Computed values

At the rev-vdW-DF2 level, TiI4 adsorbed on Ru(0001)-(2×2)-O with 0.25 ML O in hcp hollows (molecularly adsorbed at 0.99 per nm²) (remark: partly dissociated, with a bond stretched by over 18%; at best metastable, as a reacted form is lower in r2SCAN+rVV10; a bond of the surface opens) shows a shortest bond from adsorbate Ti to surface O of 1.79 angstrom. At the r2SCAN+rVV10 level, TiBr4 on low-cristobalite SiO2(101) with OSiMe3 and OH densities of 2.4 and 2.4 per nm², respectively (molecularly adsorbed at 0.61 per nm²) (remark: distant slab atoms move, so it may depend on the cell's size; one of several forms of this termination) shows a shortest bond from adsorbate Ti to surface O of 2.27 angstrom, a shortest H···Br hydrogen-bond distance (surface O-H donor) of 2.52 angstrom and a largest adsorption-induced change in Br-Ti bond length of 0.079 angstrom. At the vdW-DF2 level, TiBr4 on p(2×2)-O/Ir(111), 0.25 ML O in fcc hollows (molecularly adsorbed at 0.98 per nm²) (remark: at best metastable, as a reacted form is lower in r2SCAN+rVV10; a bond of the surface opens) shows a shortest bond from adsorbate Ti to surface O of 1.73 angstrom.